First-principles data

Q: What does r2SCAN+rVV10 give for the reaction O-SiH3* + glycol → O-SiH2(OCH2CH2OH)* + H2 (co-reactant's ligand exchange; following O-H* + SiH3(NiPr2) → O-SiH3* + HNiPr2; the grafted Si is bonded to one O of the surface) on α-cristobalite SiO₂(101) surface with 4.9 single silanol groups/nm² (1.63 nm² cell)?
A: The lower bound on the transition state's imaginary frequency is 1039 cm-1.